Computed values

With r2SCAN, we obtain for MgAg$_{2}$Zn$_{6}$ (No. 12) a theoretical energy band gap of 0.00 eV.
With LDA, we obtain for SbGaO$_{2}$S (No. 99) a volume per atom of 15.2 Å³ per atom.